formula; space group; case; method; remark; result
monoclinic HfO2; P21/c; W on Hf's site next to interstitial H, net spin 2 μB at charge +1 and 1 μB at charge 0, in a metastable form at charge +1; HSE06; -; "offset ΔQ of the potential energy curve minima for charge states +1 and 0 4.53 amu^½ Å; maximum ionic displacement between the +1 and 0 charge states 1.17 Å"
HCOOH* → COOH* + H* on Ru(0001) at a DMBD precoverage of 1.3 nm⁻²; -; 1.59 nm² cell, dmbd: 2,3-dimethylbutadiene; r2SCAN+rVV10//rev-vdW-DF2; "the same calculation in rev-vdW-DF2 missed its lab check on clean surfaces' barriers; the clean surface's cell may differ in width"; change in apparent activation energy relative to the clean surface, both measured from the gas phase 0.10 eV
tetragonal strontium titanium trioxide; I4/mcm, no. 140; Pd-on-Ti substitution, charge -1, spin 1/2, about C1 symmetry, nucleus: O with 1 Ti at 1.94 Å, 1 Pd at 1.99 Å and 4 Sr at 2.62 to 2.89 Å, 1.99 Å from the atom with the most spin; HSE06; some of the distortion may be the host's own; spin-up minus spin-down p occupation in the atom's PAW sphere 0.009 electrons
anatase TiO₂ (I41/amd) with Ta/(Ta+Ti) = 6.25% (1.8×10²¹ cm⁻³); -; non-SOC calculation, ordered array of neutral impurities, host at its undoped r2SCAN lattice constants; TASK on r2SCAN geometries; not checked against measurements; "ratio of doped to pristine band group velocity at the Fermi level, with supercell folding corrected for 1.01; Fermi-surface spectral weight of the unfolded band 99 %; Ta-derived fraction of the band at the Fermi level EF 2.3 %; fraction of the band on the replaced host atom prior to doping, at the Fermi surface 6.0 %"
h-boron nitride; -; N–N defect pair (N_{B}–N_{B}), at the measured lattice, charge -1, spin 1/2, about C1 symmetry, nucleus: N with 3 N at 1.40 to 1.46 Å, part of the defect, 2.74 Å from the atom with the most spin; PBEsol on HSE06 geometries; a lower, rearranged state exists; "¹⁴N isotropic hyperfine coupling constant 17.4 MHz; ¹⁴N anisotropic hyperfine constant b (A∥ = a + 2b) 0.74 MHz; ¹⁴N quadrupole coupling constant e²qQ/h -7.36 MHz; net unpaired spin inside the atomic Voronoi polyhedron 0.020 electrons"
low-cristobalite SiO₂(101) (single-silanol coverage: 4.9 nm⁻²); -; "band of the bend of OH bonded to Si (mixed with the Si-O stretch of OH bonded to Si; motion of the slab's own bonds; the higher in wavenumber of 2 such; 4 modes per cell), slab model with a cell area of 1.6 nm²"; r2SCAN+rVV10; such values missed their lab check in r2SCAN+rVV10; harmonic freq. (intensity-weighted avg.) 986 cm^-1
2H-tungsten(IV) selenide; -; Cl–vacancy defect pair (Cl_{Se}–Va_{Se}), 2H polytype, experimental lattice, charge 0, C1 symmetry; r2SCAN; -; "mean separation of the defect's chlorine atom from 3 neighbouring tungsten atoms 2.430 Å; total magnetic moment (spin contribution) 1 Bohr magnetons"
CHC* on C-precovered Ir(111), 3.9 C nm⁻²; -; periodic surface cell of 1.03 square nanometres; RPBE//rev-vdW-DF2; "the same calculation in rev-vdW-DF2 missed its lab check on clean surfaces; the layer rearranges into a higher form than its reference, and a lower one may exist; the search may have missed a lower arrangement of the layer"; "E_form using CH₄ gas and H₂ gas as references 3.93 eV; shift in adsorption energy vs. the clean surface (positive if weaker) 0.72 eV"
amorphous Ga-Zn oxide (Ga:Zn = 1:2); -; "O atom (bonded to 2 Ga and 2 Zn; 3.10 Å from the defect) at interstitial H (charge -1; as a hydroxyl; nearest metals Zn at 2.5 Å, Zn at 2.6 Å, Ga at 2.7 Å, Zn at 2.7 Å and Ga at 2.7 Å)"; r2SCAN; "not checked against measurements; a learned potential made the glass; metals trap two of the electrons, and in HSE06 such forms are almost never as stable as charge +1; includes a lasting rearrangement of the glass; without the cell's charged background, about 0.2 eV higher per unit of positive charge; with the core hole its sign may differ"; "O 1s binding energy shift without final-state effects, relative to the O average in the defect-free film 0.42 eV; initial-state O 1s core-level binding energy shift relative to the same atom in the defect-free structure -0.09 eV"
P21/c monoclinic phase of ZrO₂ with Si dopants on 3.12% of cation sites and Sn co-dopants on 3.12%; -; unstressed, disorder represented by a single Zr₃₀SiSnO₆₄ quasirandom cell; HSE06; not checked against measurements; calculated electronic band gap (counting any defect levels) 5.27 eV
fluorinated monoclinic ZrO2(001), with 7.5 bridging F per nm²; -; recoil ejection of ZrF from the surface, kick along the outward normal to the group ZrF as a whole with ligands that it shared with its neighbours, which has 4 Zr-O, 1 Zr-F and 1 F-Zr bonds to the surface and whose Zr lies 1.14 Å below the highest atom, 1.07 nm² cell at 0 K, one trajectory after a recoil of 12.28 eV, the departing fragment being the kicked atoms with any ligands that hung on them, less any that have broken away; r2SCAN molecular dynamics; may be off, as the trajectory didn't conserve energy well; "maximum decelerating force on the outgoing fragment 5.92 eV/Å; upward displacement of the departing fragment at the peak retarding force 0.49 Å"
orthorhombic Hf0.5Zr0.5O2(100) on amorphous Al2O3; -; "Hf atom (bonded to 6 O at 2.07 to 2.32 Å; 2.1 Å from the defect's centre; 1.1 Å into the orthorhombic Hf0.5Zr0.5O2 from the interface) at an O vacancy (charge 0; at the interface) in a stack"; HSE06 ΔSCF; "atoms' shifts narrowly missed their lab check; one small model of the interface; the alloy is an ordered stand-in; the frozen core made Hf's shifts 21% too large in test molecules"; ΔBE Hf 4f vs. the mean reference line in pristine orthorhombic Hf₀.₅Zr₀.₅O₂ -0.78 eV
Ni₃Al (trinickel aluminide); Pm3̄m, no. 221; one N atom captured by the Al monovacancy, N–Ni coordination 5, one Ni shifted from its own site onto the Al sublattice, vacancy formation included, N supplied by NH₃ giving off H₂, removed Al referenced to the element; r2SCAN; "not checked against measurements; run without spin, though r2SCAN would give the crystal moments"; "dissolution energy neglecting zero-point vibrations 4.19 eV; heat of solution with zero-point correction 3.79 eV"
near-interface H-decorated P_Si defect in the polar-face SiO₂/4H-SiC stack; -; in the 4H-SiC, 0.8 Å away from interface 1 with SiO₂, Si face (0001); HISS; "one site in one model; shallow levels aren't counted; its depth differs with its charge"; "favored charge state with the Fermi energy at the 4H-SiC VBM 2 e; equilibrium charge state at EF = EC in 4H-SiC 0.00 e"
substitutional Mo on the Ni site at the Σ3 (111)[11̄0] symmetric tilt grain boundary of CsCl-type NiAl; -; one solute per 0.57 nm² of boundary area; r2SCAN; "not checked against measurements; the fracture surfaces are metastable"; FS segregation energy of the solute from a substitutional site in bulk NiAl, minimum-energy site on either fracture surface (negative = bound) -0.35 eV
SiH₂Cl adsorbed on Si-terminated RhSi(011) (MnP type, axes b < a < c) carrying 20.2 preadsorbed Rh per nm²; -; periodic surface cell of 1.58 square nanometres; RPBE//rev-vdW-DF2; "the same calculation in rev-vdW-DF2 missed its lab check on clean surfaces; a bond is so stretched that an adsorbate may be little more than its pieces; an adsorbed state may be short-lived"; formation energy relative to SiH₄(g), HCl(g) and H₂(g) -2.83 eV
polar orthorhombic HfO₂ (space group Pca2_1) with 9.38% of the cations replaced by La and 9.38% by V; -; 0 GPa, one Hf₂₆La₃V₃O₆₄ quasirandom supercell, spatially uniform +P to −P switching, cross-plane oxygen motion through Pbcm; r2SCAN+rVV10; "this method missed its lab check; the polar phase is strongly distorted; real films switch at far lower fields"; "intrinsic switching field from the maximum slope of the energy path, forward 22.7 MV/cm; intrinsic coercive field from the maximum slope of the switching path, backward 14.9 MV/cm"
2H-aluminium nitride; -; Ir-on-Al substitution, charge state -1, 3 unpaired electrons, free-carrier scattering neglected, defect concentration 1 × 10²⁰ cm⁻³; HSE06 (partly with r2SCAN force constants) + T-matrix and Boltzmann transport; "the same calculation in r2SCAN missed its lab check on dopants that give free carriers; the defect's scattering is probably a little low; leaves out scattering by the defect's spin or reorientation"; "in-plane (⊥ c) lattice thermal conductivity at room temperature 111 W/m·K; κL ∥ c at room temperature 121 W/m·K"
Mn solute at the CSL-matched Mo(110)‖Ru(0001) interface; -; substitutional Mo site, distance to interface 1.2 Å, area per solute atom 1.05 nm², surface unit cell ratio 15:16, rotation angle 24.7°, Ru strain 3% and 0.9%; r2SCAN; "not checked against measurements; an idealized interface, with no sites tried inside the Ru"; energy of the segregated solute minus that of the solute on a substitutional site in bulk Mo -0.21 eV
AlI3 adsorbed on Al/Co-terminated CoAl(110) precovered with 3.3 CH2CHCH2 per nm²; -; 0.91 nm² cell; RPBE//rev-vdW-DF2; the same calculation in rev-vdW-DF2 missed its lab check on clean surfaces; E_ads (negative if bound) 0.15 eV
non-crystalline In-Zn oxide of metal composition In:Zn = 1:1; -; "9 non-hydroxyl O atoms (those within 4 Å of the defect) at interstitial H (charge -1; as a hydroxyl; nearest metals Zn at 2.4 Å, Zn at 2.5 Å, Zn at 2.8 Å, Zn at 2.8 Å and Zn at 2.8 Å)"; r2SCAN; "not checked against measurements; a learned potential made the glass; it may ionize in a larger cell; metals trap two of the electrons, and in HSE06 such forms are almost never as stable as charge +1; without the cell's charged background, about 0.2 eV higher per unit of positive charge"; mean initial-state chemical shift in O 1s binding energy with respect to the same sites in the defect-free host -0.06 eV
amorphous InGaZnO_x (In/Ga/Zn molar ratio 3/2/1); -; metal atom (of those within 4 Å) whose 1s level changes most at interstitial H (charge +1); r2SCAN ΔSCF; "not checked against measurements; a learned potential made the glass; without the cell's charged background, about 0.2 eV higher per unit of positive charge; some sites include a lasting rearrangement of the glass"; "Ga 2p core-level shift (CLS) averaged over 16 Ga sites and referenced to the mean Ga binding energy in the defect-free film 0.19 eV; ΔEB(Ga 2p) relative to the Ga average in the defect-free film (minimum of 16 Ga sites) -0.35 eV; highest gallium 2p binding-energy shift among the 16 sites occupied by gallium, with that element's mean in the defect-free film taken as zero 0.64 eV; average Ga 2p chemical shift for gallium bonded to 4 O (12 sites, relative to the mean gallium binding energy in the defect-free film) 0.21 eV; average Ga 2p chemical shift for gallium bonded to 5 O (4 sites, relative to the mean gallium binding energy in the defect-free film) 0.11 eV; In 3d core-level shift (CLS) averaged over 12 In sites and referenced to the mean In binding energy in the defect-free film 0.22 eV"
gaseous PCl2(hmds); -; name: (bis(trimethylsilyl)amino)dichlorophosphine; ωB97M-V without VV10//ωB97X-D3(BJ); not checked against measurements; rotationally averaged electronic polarisability in the static limit 26.8 Å3
2H-CdS (P6₃mc) with In substituting for 1.39% of the Cd, 2.8×10²⁰ cm⁻³; -; periodically repeated neutral impurity, at the pure host's r2SCAN+rVV10 lattice constants, SOC not included; r2SCAN; not checked against measurements; "shift of the valence band maximum on doping, referenced to the host atomic cores -0.021 eV; unfolded spectral weight of the valence band maximum 99 %; In character of the VBM 0.0 %; CBM energy of the doped crystal relative to the pristine CBM, after alignment at the host cores -0.058 eV; fraction of spectral weight preserved at the conduction band edge 98 %; indium character of the conduction band edge 3.2 %"